bare Ru(0001) surface, band of the umbrella of CH3 bonded to O (one mode per cell) at the reacting site before the step OMe* + H* → MeOH (earlier: MeOH dissociates at a bond to H), computational cell 1.0 nm² in area
functional: r2SCAN+rVV10
remark: not checked against measurements
absolute IR intensity A per cell (E-field perpendicular to the surface): 0.5 km/mol

am-HfO2 with a surface OH concentration of 6.7 per nm², surface Hf atom (bonded to 6 O, and to O of the adsorbate; 3.2 Å below the adsorbate-free surface's top heavy atom) beside intact adsorbed SiMe3(OMe), at a coverage of 0.84/nm²
functional: r2SCAN ΔSCF on r2SCAN+rVV10 geometries
remark: its lab check passed, but had no case like this; one small patch, and a learned potential made the glass; less sure for a transition metal in a compound
hafnium 4f7/2 core-electron binding energy shift (ΔCEBE) from the same level in the substrate: 0.29 eV
Hf 4f7/2 CLS in the initial-state approximation, relative to the substrate peak: 0.21 eV
Hf 4f7/2 XPS shift due to final-state effects, measured from the substrate's own peak: 0.08 eV

amorphous InGaZnO4 (a-InGaZnO4), Zn atom (neighbours O at 1.92, 1.99, 2.25 and 2.37 Å; H at 1.72 Å; nearest metal Ga at 3.03 Å; 1.72 Å from the defect) at an O vacancy holding one H (charge +1; as H on metal; the missing O was bonded to 3 In and 1 Zn; nearest metals Zn at 2.1 Å, In at 2.1 Å, In at 2.6 Å, In at 2.8 Å and Ga at 3.0 Å)
functional: HSE06 on r2SCAN geometries
remark: such values missed their lab check; a learned potential made the glass; the structure isn't a minimum in HSE06
electric quadrupole interaction constant C_Q(⁶⁷Zn): 24.9 MHz
electric-field-gradient (EFG) asymmetry η: 0.26

polar Pca2₁ Hf0.5Zr0.5O2 containing Cd on 3.12% of cation sites together with compensating O-site vacancies on 1.56% of O sites, fully relaxed, one Zr16Hf15CdO63 SQS, uniform shift-across (SA) switching path through Pbcm, O passing through the cation planes
functional: PBEsol
remark: the same calculation in r2SCAN+rVV10 missed its lab check; real films switch at far lower fields
intrinsic E_c from the steepest slope of the path (forward): 16.7 MV/cm
backward-switching intrinsic E_c, from the steepest gradient of the energy–polarization path: 16.7 MV/cm

breakdown of Co(CH2CHCH2)(CO) already adsorbed on Co/Si-terminated CoSi2(110) into Co(CO)* and CH2CHCH2*
functional: rev-vdW-DF2
remark: this method missed its lab check; a much lower path may exist
activation energy (E_a) relative to the adsorbed reactant state: 1.33 eV

WSi2 (I4/mmm, tetragonal), C11b structure, uniaxial tension along [001], all other stress components relaxed
functional: r²SCAN
remark: past the first instability in r2SCAN
effective elastic modulus of the slowest sound wave at tensile strain ε = 10%: 97.9 GPa
effective elastic modulus of the slowest sound wave at tensile strain ε = 15%: 32.8 GPa

BF3 on Rh(111)
functional: rev-vdW-DF2
intramolecular F–B bond length of the adsorbed species: 1.32 Å

GeH4 on an otherwise clean Ta(110) surface, coverage 0.81 per nm², reacted: split into GeH (on Ta) and 3 × H (on Ta), 3 Ge-H bonds opened
functional: r2SCAN+rVV10
nonlocal correlation contribution to the adsorption energy (dispersion): -0.31 eV